Calculated properties

When a surface O atom (bonded to 2 Al, and to Si of the adsorbate; 0.3 Å above the adsorbate-free surface's top heavy atom) beside intact adsorbed SiF4 on bare α-Al2O3(0001) (coverage 0.73 per nm²) is calculated with HSE06 ΔSCF on r²SCAN+rVV10 geometries (remark: its lab check passed, but had no case like this; partly dissociated, with a bond stretched by over 18%; a bond of the surface opens), the core-level O 1s binding energy (from the vacuum level of the adsorbate-free surface, calibrated to one measured line) is 537.59 eV and the core-level O 1s binding-energy shift (relative to the substrate's own line) is 2.35 eV.

When a surface O atom (bonded to Si, and to O of the adsorbate; 2.3 Å below the adsorbate-free surface's top heavy atom) beside adsorbed atomic O on (101) surface of α-cristobalite SiO2 with a single-silanol density of 4.9 nm⁻² (coverage 0.61 per nm²) is calculated with HSE06 ΔSCF on r²SCAN+rVV10 geometries (remark: its lab check passed, but had no case like this; at best metastable, as a reacted form is lower; a bond of the surface opens; less sure, as electrons probably drifted into a level that the hole pulls down), the core-level O 1s binding energy (from the vacuum level of the adsorbate-free surface, calibrated to one measured line) is 539.11 eV and the core-level O 1s binding-energy shift (relative to the substrate's own line) is 1.16 eV.

When a surface O atom (bonded to 2 Hf; 0.7 Å below the adsorbate-free surface's top heavy atom) beside the adsorbed product of the step O-H* + (O)2Hf(NEtMe)2* → (O)3Hf(NEtMe)* + HNEtMe (earlier: Hf(NEtMe)4 binds at O-H and loses NEtMe as HNEtMe, then the grafted group loses NEtMe as HNEtMe to another O-H) on OH-terminated m-HfO2(-111) (terminal OH: 2.3 nm⁻², bridging OH: 2.3 nm⁻²) (coverage 0.76 per nm²) is calculated with PBEsol ΔSCF on r²SCAN+rVV10 geometries (remark: its lab check passed, but had no case like this; the product may have lower forms), the core-level O 1s binding energy (from the vacuum level of the adsorbate-free surface, calibrated to one measured line) is 534.48 eV and the core-level O 1s binding-energy shift (relative to the substrate's own line) is -0.86 eV.

When a surface O atom (bonded to 3 Mo, and to Ga of the adsorbate; 0.1 Å above the adsorbate-free surface's top heavy atom) beside intact adsorbed GaEt3 on Mo(110), with half a layer of O in threefold hollows (2×1) (coverage 0.89 per nm²) is calculated with RPBE ΔSCF on r²SCAN+rVV10 geometries (remark: its lab check passed, but had no case like this; at best metastable, as a reacted form is lower), the core-level O 1s binding energy (from the Fermi level, calibrated to one measured line) is 530.50 eV.

We ran PBEsol ΔSCF on r²SCAN+rVV10 geometries on a surface O atom (bonded to Zr, and to Hf of the adsorbate; accepting an H bond from O; 0.3 Å above the adsorbate-free surface's top heavy atom) beside the adsorbed product of the step O-Hf(C5H5)(NMe2)2* + H2O → O-Hf(C5H5)(NMe2)(OH)* + HNMe2 (earlier: HfCp(NMe2)3 binds at O-H and loses NMe2 as HNMe2) on hydroxyl-covered monoclinic ZrO2(-111) with a bridging OH density of 4.5 × 10¹⁴ cm⁻² (coverage 0.75 per nm²) (remark: its lab check passed, but had no case like this; the product may have lower forms) and found that its core-level O 1s binding energy (from the vacuum level of the adsorbate-free surface, calibrated to one measured line) is 534.40 eV and its core-level O 1s binding-energy shift (relative to the substrate's own line) is -0.43 eV.

We ran r²SCAN ΔSCF on r²SCAN+rVV10 geometries on an O atom (in HO2; bonded to H and O, and to Zn of the surface) of reacted H2O2 (split into HO2 (on Zn) and H (on O)) on bare amorphous InGaZnO4 (coverage 0.86 per nm²) (remark: its lab check passed, but had no case like this; one small patch, and a learned potential made the glass; other products may be lower; less sure, as electrons probably drifted into a level that the hole pulls down) and found that its core-level O 1s binding energy (from the vacuum level of the adsorbate-free surface, calibrated to one measured line) is 540.08 eV, its core-level O 1s binding-energy shift (relative to the substrate's own line) is 4.04 eV and its final-state (screening) part of the O 1s shift (relative to the substrate's own line) is 1.28 eV.